With DFT-HSE06, we obtain for Mn on In's site in AgCd2InS4 [I-42m] a (-1/0) CTL above the VBM of 0.44 eV and a (-1/0) CTL below the CBM of 1.32 eV.

With r²SCAN with HSE06 band edges, we obtain for Cu vacancy in CuInSeS [Cc] a (-1/0) CTL above the VBM of 0.05 eV and a (-1/0) CTL below the CBM of 0.95 eV.

With DFT-HSE06, we obtain for Hf incorporated on the In sublattice (Hf<sub>In</sub>) in zinc-blende InAs (remark: further charges may be stable) a (0/+1) CTL above the VBM of 0.43 eV and a (0/+1) CTL below the CBM of 0.00 eV.

Calculations on O vacancy in LaBiO4 [C2/c] (site 8f at 0.16 0.29 0.66) with r²SCAN with HSE06 band edges (remark: further charges may be stable) yield a (+1/+2) CTL above the VBM of 1.28 eV, a (+1/+2) CTL below the CBM of 1.17 eV, a (0/+1) CTL above the VBM of 1.38 eV and a (0/+1) CTL below the CBM of 1.07 eV.

With DD-RSH-CAM, we obtain for O vacancy in orthorhombic LaScO3 [Pnma] (site 4c at 0.47 0.25 0.6) (remark: further charges may be stable) a (+1/+2) CTL above the VBM of 3.86 eV, a (+1/+2) CTL below the CBM of 3.36 eV, a (0/+1) CTL above the VBM of 4.88 eV and a (0/+1) CTL below the CBM of 2.34 eV.

With r²SCAN with HSE06 band edges, we obtain for N on O's site in scheelite-type LuVO4 [I41/a] (remark: further charges may be stable) a (+1/+3) CTL above the VBM of 1.66 eV, a (+1/+3) CTL below the CBM of 2.52 eV, a (0/+1) CTL above the VBM of 1.70 eV, a (0/+1) CTL below the CBM of 2.48 eV, a (-1/0) CTL above the VBM of 2.08 eV and a (-1/0) CTL below the CBM of 2.09 eV.

With DFT-HSE06, we obtain for a vacant Zn site (Vac<sub>Zn</sub>) in Ba1 O7 P2 Zn1 [P-1, triclinic] (remark: further charges may be stable) a (0/+2) CTL above the VBM of 1.03 eV, a (0/+2) CTL below the CBM of 5.48 eV, a (-1/0) CTL above the VBM of 1.47 eV, a (-1/0) CTL below the CBM of 5.04 eV, a (-2/-1) CTL above the VBM of 1.66 eV and a (-2/-1) CTL below the CBM of 4.85 eV.

Calculations on F on S's site in BaPt2S3 [P41212] (site 8b at 0.17 0.26 0.75) with DFT-HSE06 (remark: further charges may be stable) yield a (-1/+1) CTL above the VBM of 0.96 eV and a (-1/+1) CTL below the CBM of 1.12 eV.

Calculations on the point defect O_{N} in monoclinic C9H7AgN2 [P21, no. 4] (site 2a at 0.02 0.51 0.29) with r²SCAN+rVV10 with HSE06 band edges yield a (0/+1) CTL above the VBM of 1.99 eV, a (0/+1) CTL below the CBM of 1.79 eV, a (-1/0) CTL above the VBM of 3.38 eV and a (-1/0) CTL below the CBM of 0.39 eV.

With r²SCAN with HSE06 band edges, we obtain for Cr incorporated on the Y sublattice (Cr<sub>Y</sub>) in YAG (Y<sub>3</sub>Al<sub>5</sub>O<sub>12</sub>) (remark: further charges may be stable) a (+1/+2) CTL above the VBM of 0.43 eV, a (+1/+2) CTL below the CBM of 5.82 eV, a (0/+1) CTL above the VBM of 1.68 eV, a (0/+1) CTL below the CBM of 4.58 eV, a (-1/0) CTL above the VBM of 4.25 eV and a (-1/0) CTL below the CBM of 2.00 eV.

With r²SCAN+rVV10 with HSE06 band edges, we obtain for interstitial H (H<sub>i</sub>) in In4 Se3 [Pnnm, orthorhombic] a (0/+1) CTL above the VBM of 0.59 eV and a (0/+1) CTL below the CBM of 0.00 eV.

With r²SCAN+rVV10 with HSE06 band edges, we obtain for an Ag-on-Mg antisite defect (Ag<sub>Mg</sub>) in Ag1 Ga1 Mg1 Se3 [Cm, monoclinic] a (-1/0) CTL above the VBM of 0.30 eV and a (-1/0) CTL below the CBM of 1.00 eV.